Calculated properties

Task: estimate the PBE result for monoclinic Ga2InScO6 (Cm).
Answer: average electron effective mass 0.30 m0

Q: What does r2SCAN give for ZrSnGe2O8 (P-1)?
A: The average electron effective mass is 0.34 m0.

Q: What does PBE give for monoclinic Al5GaInPAs6 (Cm)?
A: The average electron effective mass is 0.09 m0.

Task: estimate the r2SCAN result for monoclinic In3Al2P3Sb2 (Cm).
Answer: average electron effective mass 0.10 m0

Q: What does optB88-vdW give for triclinic ZrHfBr7Cl (P1) (remark: doubtful)?
A: The average electron effective mass is 4.75 m0.

Task: estimate the r²SCAN+D3(BJ) result for InGaSeTe (R3m).
Answer: average electron effective mass 0.12 m0

Task: estimate the GLLB-SC result for monoclinic GeSeS (Cc).
Answer: average electron effective mass 0.43 m0

Q: What does LAK give for monoclinic V2NbTaO10 (Pm) (remark: doubtful)?
A: The average electron effective mass is 1.57 m0.